Simulation summary

According to DFT-HSE06, Ga₃Ni₃Co₃Zr₂Hf (No. 44) (remark: doubtful: it includes the strain energy of another functional's geometry) has a formation enthalpy of -0.64 eV per atom. At the DFT-PBEsol level, MgSiPAs (I212121) shows a formation enthalpy of -0.35 eV per atom. At the PET-MAD-S 1.6 (machine-learned potential) level, TiTaN (No. 164) shows a formation enthalpy of -1.22 eV per atom. According to DFT-r2SCAN, MgPbCdSnTe4 (P2/m) has a formation enthalpy of -0.52 eV per atom. At the DFT-r2SCAN level, Y₂Mg₃O₆ (No. 160) shows a formation enthalpy of -3.17 eV per atom. According to DFT-PBEsol, BaSiO3 (P212121) has a formation enthalpy of -3.05 eV per atom. When it is measured, the formation enthalpy is -1623.6 kJ/mol (298 K). At the DFT-PBEsol level, AgAuCa (No. 74) shows a formation enthalpy of -0.47 eV per atom. At the PET-OMAD-S (machine-learned potential) level, Ga₂AuZr (No. 123) shows a formation enthalpy of -0.58 eV per atom. At the DFT-PBEsol level, HgInBiSe (R3m) shows a formation enthalpy of -0.07 eV per atom. According to DFT-PBEsol, SnPbSSe (No. 11) has a formation enthalpy of -0.50 eV per atom. According to DFT-r2SCAN, PdSr₂ (No. 225) has a formation enthalpy of -0.43 eV per atom. At the DFT-r2SCAN level, L21 InAg₂Y shows a formation enthalpy of -0.42 eV per atom.